Q: What does r2SCAN+rVV10 give for TbTmGeI2 (P3m1)?
A: The density of states effective mass for electrons is 1.1 m_0, the effective density of states in the conduction band at 300 K is 2.9e+19 per cm³, the energy difference between the first and second conduction bands is 2.54 eV, the hole mass is 0.89 m_0, the density-of-states mass m_d* for holes is 1.8 m_0 and the N_V (300 K) is 6.3e+19 per cm³.

Task: estimate the r2SCAN+rVV10 result for CoNbTe2 (No. 156).
Answer: density of states effective mass for electrons 4.3 m_0, effective density of states in the conduction band at 300 K 2.2e+20 per cm³, energy difference between the first and second conduction bands 1.07 eV, hole mass 2.0 m_0, density-of-states mass m_d* for holes 3.8 m_0 and N_V (300 K) 1.9e+20 per cm³

Q: What does r2SCAN+rVV10 give for Tl3BiI4Br2 (No. 5)?
A: The density of states effective mass for electrons is 1.3 m_0, the effective density of states in the conduction band at 300 K is 3.7e+19 per cm³, the energy difference between the first and second conduction bands is 0.17 eV, the hole mass is 0.63 m_0, the density-of-states mass m_d* for holes is 0.62 m_0 and the N_V (300 K) is 1.2e+19 per cm³.

Q: What does r2SCAN+rVV10 give for C10H22Cl6Ga2Se2 (No. 2)?
A: The density of states effective mass for electrons is 2.0 m_0, the effective density of states in the conduction band at 300 K is 6.9e+19 per cm³, the energy difference between the first and second conduction bands is 0.10 eV, the hole mass is 3.8 m_0, the density-of-states mass m_d* for holes is 5.0 m_0 and the N_V (300 K) is 2.8e+20 per cm³.

Q: What does r2SCAN+rVV10 give for LiHgPaCl6 (P-31c)?
A: The density of states effective mass for electrons is 37 m_0, the effective density of states in the conduction band at 300 K is 5.7e+21 per cm³, the energy difference between the first and second conduction bands is 0.00 eV, the hole mass is 11 m_0, the density-of-states mass m_d* for holes is 9.6 m_0 and the N_V (300 K) is 7.5e+20 per cm³.

Task: estimate the r2SCAN result for Li6NI2F (No. 59).
Answer: density of states effective mass for electrons 0.39 m_0, effective density of states in the conduction band at 300 K 6.1e+18 per cm³, energy difference between the first and second conduction bands 0.75 eV, hole mass 4.3 m_0, density-of-states mass m_d* for holes 8.0 m_0 and N_V (300 K) 5.7e+20 per cm³

Q: What does r2SCAN give for TlTiWO5F (No. 46)?
A: The density of states effective mass for electrons is 2.4 m_0, the effective density of states in the conduction band at 300 K is 9.3e+19 per cm³, the energy difference between the first and second conduction bands is 0.05 eV, the hole mass is 3.6 m_0, the density-of-states mass m_d* for holes is 14 m_0 and the N_V (300 K) is 1.3e+21 per cm³.

Task: estimate the r2SCAN+rVV10 result for PrBr2 (No. 160).
Answer: density of states effective mass for electrons 3.9 m_0, effective density of states in the conduction band at 300 K 1.9e+20 per cm³, energy separation to the next conduction band of the same spin 2.03 eV, energy of the opposite-spin conduction band minimum above the CBM 0.87 eV, hole mass 0.62 m_0 and density-of-states mass m_d* for holes 0.39 m_0

Q: What does r2SCAN+rVV10 give for Sr3S2I2 (C2/m)?
A: The density of states effective mass for electrons is 0.72 m_0, the effective density of states in the conduction band at 300 K is 1.5e+19 per cm³, the energy difference between the first and second conduction bands is 1.29 eV, the hole mass is 1.5 m_0, the density-of-states mass m_d* for holes is 1.6 m_0 and the N_V (300 K) is 5.1e+19 per cm³.

Task: estimate the r2SCAN result for Rb4Mg3H10 (No. 139).
Answer: density of states effective mass for electrons 1.2 m_0, effective density of states in the conduction band at 300 K 3.3e+19 per cm³, energy difference between the first and second conduction bands 0.89 eV, hole mass 1.3 m_0, density-of-states mass m_d* for holes 2.8 m_0 and N_V (300 K) 1.2e+20 per cm³

Task: estimate the r2SCAN result for CaPuO2I (No. 11).
Answer: density of states effective mass for electrons 7.9 m_0, effective density of states in the conduction band at 300 K 5.6e+20 per cm³, energy separation to the next conduction band of the same spin 0.28 eV, density-of-states mass m_d* for holes 29 m_0, N_V (300 K) 4e+21 per cm³ and spacing between the uppermost valence band and the next one of like spin 0.00 eV

Q: What does r2SCAN+U give for NaVMo2O8 (No. 12)?
A: The density of states effective mass for electrons is 3.6 m_0, the effective density of states in the conduction band at 300 K is 1.7e+20 per cm³, the energy separation to the next conduction band of the same spin is 0.64 eV, the energy of the opposite-spin conduction band minimum above the CBM is 0.55 eV, the hole mass is 5.6 m_0 and the density-of-states mass m_d* for holes is 6.0 m_0.

Task: estimate the r2SCAN+rVV10 result for C5H6ClN3O (No. 14).
Answer: density of states effective mass for electrons 9.0 m_0, effective density of states in the conduction band at 300 K 6.7e+20 per cm³, energy difference between the first and second conduction bands 0.00 eV, hole mass 7.4 m_0, density-of-states mass m_d* for holes 7.2 m_0 and N_V (300 K) 4.8e+20 per cm³

Q: What does r2SCAN give for CsKCaF4 (I4mm)?
A: The density of states effective mass for electrons is 0.54 m_0, the effective density of states in the conduction band at 300 K is 1e+19 per cm³, the energy difference between the first and second conduction bands is 1.33 eV, the hole mass is 12 m_0, the density-of-states mass m_d* for holes is 25 m_0 and the N_V (300 K) is 3.1e+21 per cm³.

Task: estimate the r2SCAN result for BaHI3O9 (No. 14).
Answer: density of states effective mass for electrons 2.6 m_0, effective density of states in the conduction band at 300 K 1.1e+20 per cm³, energy difference between the first and second conduction bands 0.03 eV, hole mass 4.9 m_0, density-of-states mass m_d* for holes 5.7 m_0 and N_V (300 K) 3.4e+20 per cm³

Q: What does r2SCAN give for YF3 (Cmcm)?
A: The density of states effective mass for electrons is 1.6 m_0, the effective density of states in the conduction band at 300 K is 5e+19 per cm³, the energy difference between the first and second conduction bands is 0.49 eV, the hole mass is 4.6 m_0, the density-of-states mass m_d* for holes is 6.9 m_0 and the N_V (300 K) is 4.5e+20 per cm³.

Task: estimate the r2SCAN+rVV10 result for NpIBr3 (No. 51).
Answer: density of states effective mass for electrons 10 m_0, effective density of states in the conduction band at 300 K 8.5e+20 per cm³, energy separation to the next conduction band of the same spin 0.00 eV, hole mass 1.9 m_0, density-of-states mass m_d* for holes 3.9 m_0 and N_V (300 K) 1.9e+20 per cm³

Q: What does r2SCAN give for TlCd2SbO6 (No. 146)?
A: The density of states effective mass for electrons is 0.16 m_0, the effective density of states in the conduction band at 300 K is 1.6e+18 per cm³, the energy difference between the first and second conduction bands is 4.47 eV, the hole mass is 3.2 m_0, the density-of-states mass m_d* for holes is 5.1 m_0 and the N_V (300 K) is 2.9e+20 per cm³.

Task: estimate the r2SCAN+rVV10 result for CsPO2S (No. 2).
Answer: density of states effective mass for electrons 0.49 m_0, effective density of states in the conduction band at 300 K 8.7e+18 per cm³, energy difference between the first and second conduction bands 0.61 eV, hole mass 6.8 m_0, density-of-states mass m_d* for holes 6.0 m_0 and N_V (300 K) 3.7e+20 per cm³

Q: What does r2SCAN give for Na2ScSbS4 (No. 74)?
A: The density of states effective mass for electrons is 1.7 m_0, the effective density of states in the conduction band at 300 K is 5.5e+19 per cm³, the energy difference between the first and second conduction bands is 0.05 eV, the hole mass is 0.59 m_0, the density-of-states mass m_d* for holes is 0.66 m_0 and the N_V (300 K) is 1.3e+19 per cm³.

Q: What does r2SCAN+U+rVV10 give for CsGeVCl6 (No. 149)?
A: The density of states effective mass for electrons is 6.7 m_0, the effective density of states in the conduction band at 300 K is 4.3e+20 per cm³, the energy separation to the next conduction band of the same spin is 1.60 eV, the energy of the opposite-spin conduction band minimum above the CBM is 1.42 eV, the hole mass is 3.4 m_0 and the density-of-states mass m_d* for holes is 4.7 m_0.

Task: estimate the r2SCAN+rVV10 result for LiCaBr3 (P21/m).
Answer: density of states effective mass for electrons 1.1 m_0, effective density of states in the conduction band at 300 K 2.9e+19 per cm³, energy difference between the first and second conduction bands 0.20 eV, hole mass 1.9 m_0, density-of-states mass m_d* for holes 2.1 m_0 and N_V (300 K) 7.9e+19 per cm³

Q: What does r2SCAN give for K2MoO4 (No. 12)?
A: The density of states effective mass for electrons is 4.6 m_0, the effective density of states in the conduction band at 300 K is 2.4e+20 per cm³, the energy difference between the first and second conduction bands is 0.09 eV, the hole mass is 4.1 m_0, the density-of-states mass m_d* for holes is 3.7 m_0 and the N_V (300 K) is 1.8e+20 per cm³.

Task: estimate the r2SCAN+rVV10 result for CsKBe2Cl6 (C2/c).
Answer: density of states effective mass for electrons 0.51 m_0, effective density of states in the conduction band at 300 K 9e+18 per cm³, energy difference between the first and second conduction bands 0.34 eV, hole mass 3.3 m_0, density-of-states mass m_d* for holes 4.4 m_0 and N_V (300 K) 2.3e+20 per cm³

Task: estimate the r2SCAN result for α-NaVO3.
Answer: density of states effective mass for electrons 22 m_0, effective density of states in the conduction band at 300 K 2.5e+21 per cm³, energy difference between the first and second conduction bands 0.00 eV, hole mass 5.8 m_0, density-of-states mass m_d* for holes 9.0 m_0 and N_V (300 K) 6.7e+20 per cm³

Q: What does r2SCAN give for Pr5Si2O8(SeO3)3F (No. 2)?
A: The density of states effective mass for electrons is 6.6 m_0, the effective density of states in the conduction band at 300 K is 4.2e+20 per cm³, the energy difference between the first and second conduction bands is 0.03 eV, the hole mass is 6.2 m_0, the density-of-states mass m_d* for holes is 6.4 m_0 and the N_V (300 K) is 4.1e+20 per cm³.

Task: estimate the r2SCAN result for Lu2WO6 (No. 15).
Answer: density of states effective mass for electrons 9.6 m_0, effective density of states in the conduction band at 300 K 7.4e+20 per cm³, energy difference between the first and second conduction bands 0.00 eV, hole mass 2.6 m_0, density-of-states mass m_d* for holes 6.5 m_0 and N_V (300 K) 4.2e+20 per cm³

Task: estimate the r2SCAN+rVV10 result for C13H16N2O4 (No. 2).
Answer: density of states effective mass for electrons 6.3 m_0, effective density of states in the conduction band at 300 K 4e+20 per cm³, energy difference between the first and second conduction bands 0.01 eV, hole mass 1.2 m_0, density-of-states mass m_d* for holes 2.7 m_0 and N_V (300 K) 1.1e+20 per cm³

Q: What does r2SCAN+rVV10 give for Cs3TeO4Cl (P-43m)?
A: The density of states effective mass for electrons is 0.68 m_0, the effective density of states in the conduction band at 300 K is 1.4e+19 per cm³, the energy difference between the first and second conduction bands is 2.53 eV, the hole mass is 9.3 m_0, the density-of-states mass m_d* for holes is 17 m_0 and the N_V (300 K) is 1.8e+21 per cm³.

Q: What does r2SCAN give for zircon-type YAsO4 (I41/amd)?
A: The density of states effective mass for electrons is 0.49 m_0, the effective density of states in the conduction band at 300 K is 8.6e+18 per cm³, the energy difference between the first and second conduction bands is 1.82 eV, the hole mass is 3.2 m_0, the density-of-states mass m_d* for holes is 5.1 m_0 and the N_V (300 K) is 2.9e+20 per cm³.

Task: estimate the r2SCAN+rVV10 result for C31H16BF13N2 (No. 1).
Answer: density of states effective mass for electrons 6.8 m_0, effective density of states in the conduction band at 300 K 4.5e+20 per cm³, energy difference between the first and second conduction bands 1.61 eV, hole mass 7.8 m_0, density-of-states mass m_d* for holes 5.3 m_0 and N_V (300 K) 3.1e+20 per cm³

Q: What does r2SCAN give for Rb2LiAuH4 (Fddd)?
A: The density of states effective mass for electrons is 0.71 m_0, the effective density of states in the conduction band at 300 K is 1.5e+19 per cm³, the energy difference between the first and second conduction bands is 0.93 eV, the hole mass is 2.4 m_0, the density-of-states mass m_d* for holes is 4.1 m_0 and the N_V (300 K) is 2.1e+20 per cm³.